Calculated properties

At the DD-RSH-CAM level, Sr incorporated on the Pb sublattice (Sr_Pb) in Pb2ZrTiO6 (space group R3m) (lattice site of multiplicity 3 and Wyckoff letter a, bonded to 9 O, bond lengths averaging 2.77 Å) (remark: this charge state isn't settled) shows a distance from the Sr atom to its nearest neighbour, O (charge +4) of 2.55 Å, a displacement of the Sr atom from the lattice site (charge +4) of 0.26 Å, a distance from the Sr atom to its nearest neighbour, O (charge 0) of 2.61 Å and a displacement of the Sr atom from the lattice site (charge 0) of 0.18 Å.
At the HSE06 level, Sr incorporated on the Te sublattice (Sr_Te) in alpha-TeO2 (remark: this charge state isn't settled) shows a distance from the Sr atom to its nearest neighbour, O (charge 0) of 2.39 Å, a displacement of the Sr atom from the lattice site (charge 0) of 0.62 Å, a distance from the Sr atom to its nearest neighbour, O (charge -2) of 2.41 Å and a displacement of the Sr atom from the lattice site (charge -2) of 0.56 Å.
At the r2SCAN level, Sr incorporated on the Hf sublattice (Sr_Hf) in hafnon (HfSiO4) shows a distance from the Sr atom to its nearest neighbour, O (charge 0) of 2.25 Å, a displacement of the Sr atom from the lattice site (charge 0) of 0.21 Å, a distance from the Sr atom to its nearest neighbour, O (charge -1) of 2.26 Å, a displacement of the Sr atom from the lattice site (charge -1) of 0.07 Å, a distance from the Sr atom to its nearest neighbour, O (charge -2) of 2.30 Å and a displacement of the Sr atom from the lattice site (charge -2) of 0.01 Å.